Calculated properties

BEEF-vdW gives Ir10Ta3Hf3 (P2/m) (remark: doubtful: it includes the strain energy of another functional's geometry) an energy of mixing from Hf3Ir5 and Ta3Ir5 in the Pbam structure of 6.107 meV/atom.
hybrid DFT (HSE06) gives Ir5TaHf2 (Pbam) (remark: doubtful: it includes the strain energy of another functional's geometry) an energy of mixing from Hf3Ir5 and Ta3Ir5 in the Pbam structure of -30.63 meV/atom.